Ag₂NiInF₇ weberite was studied in PBE+U, where its largest on-site spin moment equals 1.840 μ_B.
ScY₂AlO₆ (R3, No. 146) was studied in MACE-MPA-0 (machine-learned potential), where its Hill-averaged shear modulus GH equals 72.31 GPa, its E_VRH equals 189.0 GPa, its second-order elastic constant C11 equals 285.2 GPa, its second-order elastic constant C12 equals 137.2 GPa, its second-order elastic constant C13 equals 98.74 GPa and its second-order elastic constant C33 equals 242.3 GPa.
Within PET-MAD-S 1.6 (machine-learned potential), Al₅P₂As₃ (Imm2, No. 44) is found to have a K0 of 72 GPa.
PbHgSe₂ (Cm, No. 8) was studied in rev-vdW-DF2, where its electron band mass equals 0.73 m₀.